Simulation summary

compound; case; theory; remark; Bader charge q_mol of the molecule [e]; max. bond length (molecule) [Å]; maximum host-atom displacement [Å]; strain energy E_strain of the host glass [eV]
amorphous Si:H at 10 at.% H concentration (cell composition H12Si108); one NH3 molecule, at one cell's bottleneck, in a ring of 10 Si atoms, centred 1.32 Å from the nearest atom of the undisturbed glass, closest contact H to H 1.62 Å, at the transition state; r2SCAN+rVV10; "a learned potential made the glass; for the intact gas, which may also react with the glass; a lower path may be missing"; -0.11; 1.023; 1.03; 1.20